Calculated properties

PbLaBiZrO6 in R3
functional: HSE06
computed E_gap: 3.92 eV

C₂H₆Cd in P2₁/c, monoclinic, on the lattice of C2H6Zn
functional: rVV10
remark: doubtful
electron band mass: 0.92 m_0

Cu7S5SeTe in R3m, at 6 GPa
functional: PBEsol
mean atomic volume: 17.0 Å^3/atom

Au₆PdV in C2/m, monoclinic
functional: SevenNet-l3i5 (machine-learned potential)
frequency of the lowest Γ-point optical mode (negative values denote imaginary frequencies): 47.07 1/cm

V₂NaScO₇ in C2, monoclinic
functional: PBEsol
remark: doubtful
reciprocal of the direction-averaged inverse hole effective mass: 4.314 m_0

Ni₃Co₃PtMn in Amm2, orthorhombic, +1.5% biaxial strain in the (010) plane
functional: SevenNet-l3i5 (machine-learned potential)
mean atomic volume: 11.8 Å^3/atom

Ag13In3 in Amm2, +1% uniaxial strain along [100]
functional: HSE06
computed E_gap: 0.00 eV

NiZrGe in Pnma, orthorhombic
functional: LDA
computed E_gap: 0.00 eV

In₂AuAg₃Ba₃ in Cm, monoclinic, +1% biaxial strain in the (100) plane, other dimensions held
functional: PET-OMat-S (machine-learned potential)
E(ε) − E(0): 1.485 meV per atom
mean in-plane stress σ_∥ (positive = tensile): 0.751 GPa

CH₅NO₂ in Pc, monoclinic, at 2 GPa
functional: vdW-DF2
computed lowest direct band-gap energy E_dir: 4.230 eV

La2Ru4GeSb3 in P-4m2
functional: PBEsol
remark: doubtful
density of states within about 0.2 eV of the Fermi energy: 0.756 states/eV per atom

Ag₂La₂CaSrSe₆ in Pm, monoclinic
functional: PBEsol
mean atomic volume: 26.1 Å^3/atom

TaZr₃Si₄C₈ in P1, triclinic
functional: WC
density of states within about 0.4 eV of the Fermi energy: 0.193 states/eV per atom

PtCd2Ag2 in Cm
functional: PBEsol
mean atomic volume: 17.2 Å^3/atom

HfBi₁₂O₂₀ in I23, cubic
functional: MS1
remark: doubtful: it includes the strain energy of another functional's geometry
E_form: -1.35 eV per atom

CoCu₂Cl₄ in I-42m, tetragonal
functional: r²SCAN+rVV10
maximum local spin moment: 2.505 μB

TiPt3S3Te4Se in Cm, +0.8% biaxial strain in the (100) plane
functional: r²SCAN+D3(BJ)
distance from S to its farthest first-shell neighbor: 2.453 Å
relative change in the (100) interplanar spacing: -1.142 %

MnNi₃Y₂Ge₄ in P-4m2, tetragonal
functional: PBEsol
a-axis lattice constant: 3.986 Å
unit-cell parameter c: 9.890 Å
crystal density: 7.392 g/cm3
mean NN distance: 2.495 Å

Sc4PtAuAg6 in I4mm
functional: PBEsol
bulk modulus B_0: 115 GPa

GaIn₇Sb₅As₃ in P3m1, trigonal
functional: PBEsol
mean atomic volume: 31.5 Å^3/atom

thortveitite-type Mn2P2O7 in C2/m
functional: HSE06+BSE
binding energy E_b of the lowest-energy direct exciton: 0.914 eV
refractive index at 589 nm including excitonic effects: 1.708
expt.: refractive index 1.695 (at 589 nm)

Cd₂SnPbP₃Bi in P1, triclinic
functional: HSE06
computed E_gap: 0.19 eV

Sn3Ge5Se8 in Cm, Cm order with 75% unlike pairs
functional: rev-vdW-DF2
computed E_gap: 0.59 eV

CaMn2N3 in Cmcm
functional: LDA
computed E_gap: 0.00 eV